r²SCAN run on InSbSe2Te, sheet, on the lattice of BiSbSe2Te (remark: doubtful) finished: electron affinity = 5.0 eV
PBE run on WCrSb2 [P-6m2] (remark: not the ground state) finished: net magnetization = 0.7 μB/atom
PBE run on ordered Ge0.25Si0.75O2 [Immm], +0.75% biaxial strain in the (001) plane finished: energy difference ΔE with respect to the unstrained lattice = 2.190 meV/atom, ⟨σ_∥⟩ (tension positive) = 5.388 GPa
PET-OMat-S (machine-learned potential) run on RuNiSi4 [R-3m] finished: cell volume per atom = 14 Å³/atom